Simulation summary

Task: estimate the PET-OMat-S (machine-learned potential) result for BaSr₇Zn₄S₁₂ (Pm, no. 6).
Answer: enthalpy of formation -1.7 eV per atom